Calculated properties

When the reaction N-H* + Zr(MeCp)2Me(OMe) → N-Zr(MeCp)2(OMe)* + CH4 (first ligand exchange) on (0001) face of β-Si₃N₄ bearing 6.0 NH₂ and 6.0 NH per 100 Å² (1.50 nm² supercell) is calculated with r2SCAN+rVV10, the TS bond length of the new H-C bond is 1.45 Å, the TS bond length of the new Zr-N bond is 2.30 Å, the TS bond length of the scissile N-H bond is 1.30 Å, the TS bond length of the scissile Zr-C bond is 2.56 Å and the lower bound on the imaginary barrier frequency ω‡ is 1255 cm-1.